Calculated properties

| Formula | Space group | System | Theory | Remark | Result | experiment |
|---|---|---|---|---|---|---|
| ordered GaSb0.5P0.5 | I-42d | - | r2SCAN | - | lattice thermal conductivity in its best direction at 300 K by the Boltzmann equation in r2SCAN 28.56 W/(m K) | - |
| Ag6MnTaSe8 | F-43m | - | Boltzmann equation in r2SCAN | - | share of the lattice thermal conductivity that is tunnelling between modes at 300 K by the Boltzmann equation in r2SCAN 10.69 %; mean width of the phonons, as a share of their frequency, in r2SCAN at 300 K 4.9 % | - |
| AsS10Ta2 | P21212 | - | DD-r2SCANH with spin-orbit coupling | - | theoretical band gap 2.00 eV | - |
| Sr3Ag4Ga4 | Immm | - | r2SCAN | - | density 6.26 g/cm³; energy above competing phases 124 meV/atom; cohesive energy 2.86 eV/atom; states at Fermi level 0.74 per eV per atom | - |
| LiO5Sc4 | I4/m | - | r2SCAN+rVV10 | - | density 4.25 g/cm³; energy above competing phases 33 meV/atom; cohesive energy 6.52 eV/atom; states at Fermi level 0.29 per eV per atom | - |
| cubic Sn3Y | - | - | r2SCAN with the coupling to phonons | - | Sommerfeld coefficient γ in r2SCAN 11.99 mJ/(mol K²) | - |
| AgInMgSe3 | Cm | - | r2SCAN | - | theoretical band gap 0.66 eV | - |
| As4GeO12 | Pbcn | - | r2SCAN | - | formation energy -1.24 eV/atom | - |
| Ga2MgN4Si | I-42m | - | G0W0 from r2SCAN | - | theoretical band gap by G0W0 to which the spectrum is moved 4.64 eV; theoretical band gap by G0W0 4.64 eV | - |
| Bi2MnTi4 | I4/mcm | - | r2SCAN+rVV10 | - | volume 19.7 Å³/atom | - |
| anticotunnite Mg2Si | - | - | r2SCAN | - | rise of the highest Raman-active line for 1% of linear compression 15.9 cm⁻¹ | - |
| Mg5SeS4 | I4/mmm | - | r2SCAN | - | lattice thermal conductivity in its best direction at 300 K by the Boltzmann equation in r2SCAN 8.36 W/(m K) | - |
| PbS2Ta | P-6m2 | - | r2SCAN, for the best-conducting or the mean polarisation | above a zero of ε1 at 1.53 eV that is too damped to count | energy of the lowest plasmon for the best-conducting or the mean polarisation 18.97 eV | - |
| LiS3SrY | Cmcm | - | HSE06 | - | theoretical band gap 2.86 eV | - |
| KO4SrV | P212121 | - | HSE06 | - | theoretical band gap 5.51 eV | - |
| Sr2MnGaO5 | Ima2 | (310) surface | r2SCAN | may be polar | surface energy 1.30 J/m2 | - |
| 1T-Se2Ti | P-3m1 | - | optB86b-vdW | - | density 5.30 g/cm³; energy above competing phases -32 meV/atom; states at Fermi level 0.32 per eV per atom | density = 5.26 g/cm³ (hexagonal) |
| O2Ti5 | C2/c | - | r2SCAN | - | phonon-limited resistivity at 300 K along the best direction 66.20 μΩ cm | - |
| chalcopyrite MgSnAs2 | I-42d | - | Boltzmann equation in r2SCAN | - | share of the lattice thermal conductivity that is tunnelling between modes at 300 K by the Boltzmann equation in r2SCAN 0.86 %; ratio of the best direction's lattice thermal conductivity to the worst's at 300 K by the Boltzmann equation in r2SCAN 1.06; lattice thermal conductivity in its worst direction at 300 K by the Boltzmann equation in r2SCAN 13.71 W/(m K); mean width of the phonons, as a share of their frequency, at 300 K by the Boltzmann equation in r2SCAN 0.70 %; mean lattice thermal conductivity at 300 K by the Boltzmann equation in r2SCAN 13.96 W/(m K) | - |
| In3PtSr2 | Cm | spin-orbit: if heavy | the bands' velocities (r2SCAN, with PBEsol's spin-orbit correction) | - | plasma energy in r2SCAN, with any correction for spin-orbit coupling 3.16 eV | - |
| cubic NSc | - | (100) surface plane | r2SCAN | - | surface energy 1.36 J/m2 | - |
| H2Na2Pd | I4/mmm | - | r2SCAN | - | phonon-limited resistivity at 300 K along the best direction in r2SCAN, with any correction for spin-orbit coupling 25.12 μΩ cm | - |
| Co4CuSe8 | F-43m | (211) surface plane, no spin | r2SCAN | - | surface energy 0.63 J/m2 | - |
| BaCaSn | Pnma | - | derived from AMSET without the carriers' screening of phonons (r2SCAN's bands fitted to HSE06's, with spin-orbit coupling), and from the phonons' Boltzmann equation (r2SCAN+rVV10) | - | peak figure of merit with holes at 900 K for the lattice scaled from 300 K 0.708 | - |
| Bi4Te | P-3m1 | - | Boltzmann equation in r2SCAN+rVV10 | without scattering by electrons; metallic, and in good metals electrons carry most of the heat; the lattice part leaves out scattering by electrons, so may be too high | ratio of the best direction's lattice thermal conductivity to the worst's at 300 K by the Boltzmann equation in r2SCAN 2.89; lattice thermal conductivity in r2SCAN with dispersion forces at 300 K in the worst direction 0.725 W/(m K); mean lattice thermal conductivity at 300 K by the Boltzmann equation in r2SCAN 1.64 W/(m K) | - |
| ordered Sr0.8Ca0.2Te | I4/m | - | r2SCAN+rVV10 | - | volume 36.0 Å³/atom | - |
| CaLaMgO6Sb | Pc | - | r2SCAN | - | theoretical band gap 4.55 eV | - |
| GaC3NH12 | R3m | (21-31) surface plane | r2SCAN+rVV10 | - | surface energy 0.14 J/m2 | - |
| C2HfZr2 | C2/c | - | r2SCAN | - | width of the hyperbolic range of photon energy 0.00 eV; chroma C* 9; lightness L* 72; redness a* 2; yellowness b* 9; least plasma energy over polarisations 2.84 eV | - |
| BaF4Fe | Cmc21 | - | r2SCAN+U | - | net magnetic moment 0.00 μB/atom | - |
| HgPbSr | P63mc | - | r2SCAN+rVV10 | - | volume 29.7 Å³/atom | - |
| α-CuO3V | R-3 | (10-11) surface plane | r2SCAN | - | surface energy 0.49 J/m2 | - |